DFT results

Nb<sub>2</sub>Fe<sub>3</sub>Ru intermetallic (P6<sub>3</sub>/mmc, hexagonal)
functional: r²SCAN
mass per unit volume: 8.90 g cm⁻³
energy above the convex hull of competing phases: 54 meV/atom
E<sub>coh</sub>: 5.61 eV per atom
total DOS at the Fermi energy: 0.97 per eV per atom

Cu<sub>2</sub>Be<sub>2</sub>O<sub>5</sub> (copper beryllium oxide) (C2, monoclinic)
functional: r²SCAN
average volume per atom: 8.6 Å^3/atom

Al<sub>2</sub>BiSb (aluminum bismuth antimonide) (P-4m2, tetragonal)
functional: r2SCAN+rVV10
mass per unit volume: 5.24 g cm⁻³
energy above the convex hull of competing phases: 16 meV/atom
E<sub>coh</sub>: 3.31 eV per atom

Na2V2(PO4)(SO4)F3 (P42/m)
functional: r2SCAN+U
heat of formation: -2.52 eV per atom

Fe<sub>2</sub>MoO<sub>6</sub> (iron molybdenum oxide) (R3m, rhombohedral), (10-11) slab
functional: r2SCAN+U
remark: may be polar
surface energy σ: 0.55 J m-2

Ca<sub>4</sub>P<sub>2</sub>Se (I-42d, tetragonal)
functional: r²SCAN
mass per unit volume: 2.96 g cm⁻³
energy above the convex hull of competing phases: -10 meV/atom
E<sub>coh</sub>: 4.15 eV per atom

MnAu2Sn3 (P3m1)
functional: r²SCAN
net magnetic moment μ: 0.00 μB/atom

SrYGaTe4 (P4122)
functional: r²SCAN
heat of formation: -1.21 eV per atom

CaLuV2O6 (P21)
functional: r2SCAN+U
computed minimum direct band gap: 0.70 eV

V<sub>5</sub>Rh<sub>3</sub> intermetallic (P-4m2, tetragonal)
functional: r²SCAN
shear modulus: 90 GPa
Young's modulus: 240 GPa

NiAlGe<sub>2</sub> (nickel aluminum germanide) (R-3m, rhombohedral)
functional: r²SCAN
mass per unit volume: 5.75 g cm⁻³
energy above the convex hull of competing phases: 49 meV/atom
E<sub>coh</sub>: 4.29 eV per atom
total DOS at the Fermi energy: 0.18 per eV per atom

Nb<sub>2</sub>Rh<sub>2</sub>B<sub>3</sub> (niobium rhodium boride) (Pmm2, orthorhombic)
functional: r²SCAN
net magnetic moment μ: 0.00 μB/atom